Simulation summary

Crystal  Symmetry  Case  Method  Remark  Result
MgZnSe2  P-4m2, no. 115  Fe(i) defect, ordered alloy  r2SCAN+rVV10  -  iron Bader net charge at a total defect charge of +3 1.02 e; iron Bader net charge at a total defect charge of +2 0.83 e; iron Bader net charge at a total defect charge of +1 0.58 e; iron Bader net charge at a total defect charge of 0 0.32 e
B-Nb2O5  C2/c  interstitial Fe  DFT (r2SCAN)  -  iron Bader net charge at a total defect charge of +5 1.98 e; iron Bader net charge at a total defect charge of +3 1.85 e; iron Bader net charge at a total defect charge of +2 1.56 e; iron Bader net charge at a total defect charge of +1 1.38 e; iron Bader net charge at a total defect charge of 0 1.28 e
rutile GeO2  P42/mnm  interstitial Fe  DFT (r2SCAN)  -  iron Bader net charge at a total defect charge of +3 1.54 e
LiNbO3-type lithium tantalate  -  Fe(Ta) defect  DFT (r2SCAN)  -  iron Bader net charge at a total defect charge of -3 1.53 e
InAl3P4  P-43m, no. 215  Fe(i) defect, ordered alloy  DFT (r2SCAN)  -  iron Bader net charge at a total defect charge of +3 0.84 e; iron Bader net charge at a total defect charge of +2 0.70 e; iron Bader net charge at a total defect charge of +1 0.42 e; iron Bader net charge at a total defect charge of 0 -0.02 e
rhombohedral bismuth triselenide  R-3m, no. 166  Fe(i) defect  r2SCAN+rVV10  -  iron Bader net charge at a total defect charge of +3 1.06 e; iron Bader net charge at a total defect charge of +2 1.01 e
ZrO2  Pca21  interstitial Fe  DFT (r2SCAN)  this charge state isn't settled  iron Bader net charge at a total defect charge of +2 1.18 e; iron Bader net charge at a total defect charge of 0 0.66 e